Simulation summary

We ran r2SCAN meta-GGA on La2NiCuSi4 in Amm2 and found that its C11 is 198 GPa, its C12 is 60.4 GPa, its C13 is 74.7 GPa, its C22 is 162 GPa, its C23 is 75.3 GPa and its C33 is 187 GPa.

We ran r2SCAN meta-GGA on LuRhIn in Pnma and found that its C11 is 146 GPa, its C12 is 95.5 GPa, its C13 is 78.0 GPa, its C22 is 126 GPa, its C23 is 123 GPa and its C33 is 157 GPa.

We ran r2SCAN meta-GGA on BaSn(AsO4)2 in C2/m and found that its C46 is -11.9 GPa.

We ran r2SCAN meta-GGA on ordered RhGa₀.₂Al₀.₈ in P4/mmm and found that its C11 is 348 GPa, its C12 is 150 GPa, its C13 is 150 GPa, its C33 is 348 GPa, its C44 is 116 GPa and its C66 is 116 GPa.

We ran r2SCAN+rVV10 on NiSc₆Br₁₀ in P-1 and found that its C45 is 0.2 GPa, its C46 is -1.2 GPa and its C56 is -1.0 GPa.

When BiCuS in P1 is calculated with r2SCAN meta-GGA, the C11 is 117 GPa, the C12 is 11.7 GPa, the C13 is 31.7 GPa, the C22 is 68.0 GPa, the C23 is 14.2 GPa and the C33 is 54.1 GPa.

We ran r2SCAN meta-GGA on HfNi₆Sb in P4/mmm and found that its C11 is 289 GPa, its C12 is 141 GPa, its C13 is 150 GPa, its C33 is 272 GPa, its C44 is 108 GPa and its C66 is 104 GPa.

When NaFe₂Mo₃O₁₂ in P-1 is calculated with r2SCAN+U, the C44 is 20.9 GPa, the C55 is 14.5 GPa, the C66 is 17.1 GPa, the C14 is 5.4 GPa, the C15 is 12.2 GPa and the C16 is -11.6 GPa.

When PdRhF₆ in R-3 is calculated with r2SCAN meta-GGA, the C11 is 82.0 GPa, the C12 is 25.4 GPa, the C13 is 47.1 GPa, the C33 is 103 GPa, the C44 is 36.9 GPa and the C14 is -15.6 GPa.

We ran r2SCAN meta-GGA on GaAl₂(PO₄)₃ in C2 and found that its C44 is 42.6 GPa, its C55 is 41.2 GPa, its C66 is 24.9 GPa, its C15 is -8.9 GPa, its C25 is 11.9 GPa and its C35 is -0.6 GPa.

When Ta₅Nb₄Pt in P4/mmm is calculated with r2SCAN meta-GGA, the C11 is 276 GPa, the C12 is 176 GPa, the C13 is 158 GPa, the C33 is 285 GPa, the C44 is 44.6 GPa and the C66 is 54.5 GPa.

When LiGe3P3 in Pmc21 is calculated with r2SCAN meta-GGA, the C44 is 21.2 GPa, the C55 is 43.8 GPa and the C66 is 13.2 GPa.